Calculated properties

According to harmonic transition-state theory on RPBE//rev-vdW-DF2, the reaction Si3H8* → SiH3SiH2SiH2* + H* on Sc/Si-terminated ScSi(010) (axes c < a < b) (remark: an adsorbate has partly split; it probably has a faster way to split) has a 300 °C reverse rate constant per site at unit coverages, log10(k/s⁻¹) of 8.9.
At the PBE0-D3(BJ) on r2SCAN+rVV10 geometries level, the reaction Ta-O + HCl → Ta-Cl + H-O of one molecule with one Ta-O bond in amorphous Ta2O5 (at one 1.87 Å bond picked as typical, with the attacked Ta bonded to 6 O, and the leaving O to 2 Ta at an angle of 135° to the bond) (remark: the same calculation in r2SCAN+rVV10 missed its lab check on reaction energies; a learned potential made the glass; other bonds change too; the search is unsure in glasses with a metal; the molecule splits at another bond first; the attacked bond doesn't fully break) shows a reaction energy relative to the gas-phase molecule and the pristine glass (negative = exothermic) of 0.99 eV.
At the rev-vdW-DF2 level, the band of the antisymmetric C-H stretch of CH3 bonded to N (the higher in wavenumber of 2 such; 3 modes per cell) at the reacting site after the step N-H* + Hf(NEtMe)4 → N-Hf(NEtMe)3* + HNEtMe on silicon (100)-(2×1) surface with one NH<sub>2</sub> group and one hydrogen atom per dimer and the groups lined up on one side of the row (slab model with a cell area of 1.2 nm²) (remark: the product may have lower forms) shows a mean bond length ⟨r⟩ of the stretching bonds of 1.104 Å.
According to rev-vdW-DF2, AlH(CH3) adsorbed on Al/Co-terminated CoAl(110) precovered with 14.3 Al per nm² (0.91 nm² cell) has a shortest bond from adsorbate Al to surface Al of 2.59 Å, a shortest H–Al bond length between adsorbate and surface of 1.70 Å, an intramolecular Al–C bond length of the adsorbed species of 1.97 Å, an intramolecular C–H bond length of the adsorbed species of 1.10 Å and an intramolecular Al–H bond length of the adsorbed species of 1.87 Å.
At the HSE06 ΔSCF on r2SCAN geometries level, the complex formed by Cd replacing Ga and the P vacancy (Cd<sub>Ga</sub>–V<sub>P</sub>) in zinc blende gallium(III) phosphide (F-43m) (charge +2, atom: Cd with 3 P at 2.45 Å, part of the defect) (remark: such values missed their lab check, which had only other elements; one k-point can split like atoms by about 0.3 eV) shows a Cd 3d BE shift referenced to the cadmium-on-gallium defect with charge -1 of 1.52 eV.
At the r2SCAN meta-GGA level, interstitial O next to interstitial O in bixbyite In2O3 (Ia-3) (charge -2, C1 symmetry, atom: the defect's O nearest to O, with 1 O and 2 In as neighbours) shows an Einstein frequency along the stiffest axis (all other atoms fixed) of 676 cm⁻¹, a single-atom vibrational frequency along the axis of intermediate stiffness with all other atoms frozen of 512 cm⁻¹ and an Einstein wavenumber along the softest principal axis (all other atoms fixed) of 208 cm⁻¹.
According to r2SCAN+rVV10, the removal of one surface atom as Mo(g) on initially bare Mo(211), after adsorbing 1.0 S per nm² (0.97 nm² cell) (remark: not checked against measurements; an upper bound; its electronic state is in doubt; r2SCAN+rVV10's magnetism here may be an artefact) has an E<sub>rem</sub>, lowest value among the sites found, any ligands sourced from the surface of 6.90 eV.
At the r2SCAN+rVV10 level, P21/c-phase Hf<sub>0.5</sub>Zr<sub>0.5</sub>O<sub>2</sub> with 6.25% of cation sites La, 3.12% of cation sites Ce and 1.56% of O sites vacant to compensate charge (fully relaxed Zr<sub>15</sub>Hf<sub>14</sub>La<sub>2</sub>CeO<sub>63</sub> supercell, one special quasi-random structure) (remark: not checked against measurements) shows an energy difference from the polar Pca2_1 phase, E − E(Pca2_1) of -8.3 meV per formula unit.